First-principles data

At the DD-RSH-CAM with spin-orbit coupling level, huanzalaite (MgWO<sub>4</sub>) shows a calculated excess of the least direct gap over the band gap by DD-RSH-CAM of 0.09 eV.

At the r²SCAN+U level, Fe<sub>2</sub>WO<sub>6</sub> (P4<sub>2</sub>/mnm) shows an energy of formation of -1.91 eV per atom.

According to r²SCAN+rVV10, Tb4Bi3 (I-43d) (remark: 4f moments left out) has a largest atomic moment of 0.31 μB, a magnetisation of 0.15 T, a size of the spin polarisation at Fermi level of 17 % and a lead of parallel spins over the best other order of 18 meV per magnetic atom.

According to DFT-r2SCAN, MgAg<sub>2</sub>Hg (I-4m2) has a plasma energy in r2SCAN of 8.05 eV, a resistivity at 300 K of a square wire 8 nm wide in r2SCAN of 16.7 μΩ cm, a phonon-limited resistivity at 77 K by Ziman's formula in r2SCAN of 1.18 μΩ cm, a Drude lifetime of the electrons at 300 K in r2SCAN of 13.4 fs, a rise of the phonon-limited resistivity with temperature at 300 K in r2SCAN of 0.345 % per K and a ratio of the highest to the lowest resistivity by direction of 1.07.